First-principles data

Formula; Space group; Functional; Result
ZrTi4N5; Immm; PBEsol; calculated energy band gap 0.00 eV
TaWS4; P-6m2; rev-vdW-DF2; DOS within ~0.4 eV of E_F 0.337 states/eV per atom